| compound | space group | theory | remark | result |
|---|---|---|---|---|
| Cu2MoCl6 | R-3 | SOGGA | - | net moment 0.22 μB/atom |
| orthorhombic CoAu₅In₂ | No. 25 | GGA-PBEsol | - | volume 17.1 Å³/atom |
| monoclinic HfSeS₄ | No. 10 | HSE06+D3 | - | volume 22.2 Å³/atom |
| trigonal In₅Ga₂BN₈ | No. 156 | MACE-MPA-0 (machine-learned potential) | without LO-TO splitting | top optical phonon 1064 cm-1 |